Compound; Symmetry; Case; Theory; Remark; Result
Ca3Pd2In3Ge(10-10) slab; P-62m; 19.7 Å film; DFT-r2SCAN; -; work function 3.03 eV
LaY2Sc2; -; (101) slab, about 12 Å thick (on the ordered crystal's own axes); DFT-PBEsol; -; density of states within about 0.2 eV of the Fermi level 1.667 states/eV per atom
BaLa2Co; P-3m1; -; AM05; -; density of states within about 0.4 eV of the Fermi level 1.021 states/eV per atom
LiAgMoO4(100) slab; I-4; 5.0 Å film; DFT-HSE06; -; theoretical band gap 4.47 eV
La2Ir5Ni5; Pmmm; Cu substituting for Ir (Cu_Ir) (next to 4 Ir and 4 Ni), 1 in 10; r²SCAN-L; -; density of states within about 0.4 eV of the Fermi level 0.960 states/eV per atom
ZrS2; R-3m; sheet, 3 layers; HISS; -; theoretical smallest direct gap 3.058 eV
BaNiSnGe2; I4mm; -; DFT-r2SCAN; -; density of states within about 0.4 eV of the Fermi level 0.384 states/eV per atom
Mo3Ni2N; P4132; O substituting for N, 1 in 4; DFT-r2SCAN; -; "lattice constant a 6.611 Å; mean distance from the doped site to its 6 nearest neighbours 2.100 Å; change in volume per atom 0.077 %"
YNiIn2; Cmcm; -; DFT-PBEsol; -; density of states within about 0.4 eV of the Fermi level 0.471 states/eV per atom
GeSi4; I41/a; Sb substituting for Ge, 1 in 8; DFT-PBEsol; -; substitution energy 0.88 eV
ordered YSc0.5In0.5N2; Pmm2; As substituting for N (As_N) (next to 3 In, 2 Sc and 1 Y), 1 in 16; DD-RSH-CAM; -; "theoretical widest gap near the Fermi level 1.277 eV; theoretical gap between filled and empty levels 1.277 eV"
Mg7TiH16; Fm-3m; neutral Ti on the Mg site (Ti_Mg) (site 2 of 2), 24-atom cell, from the pure elements; TPSS; doubtful: it includes the strain energy of another functional's geometry; defect formation energy -1.21 eV
Mg2Pb3S4Se; C2/m; neutral vacancy on the Pb sublattice (V_Pb) (next to 3 S and 3 Se), 30-atom cell; DFT-r2SCAN; -; "theoretical widest gap near the Fermi level 1.150 eV; theoretical gap between filled and empty levels 0.000 eV"
Cu8Ge; I4/mmm; -; DFT-HSE06; doubtful: it includes the strain energy of another functional's geometry; energy of formation 0.00 eV/atom
Zr6SiSb2(10-10) slab; P-62m; 6.5 Å film; DFT-HSE06; -; density of states within about 0.2 eV of the Fermi level 0.616 states/eV per atom
TiPd3Zn2(110) slab; P4/mmm; 8.1 Å film; DFT-r2SCAN; -; net moment 0.18 μB/atom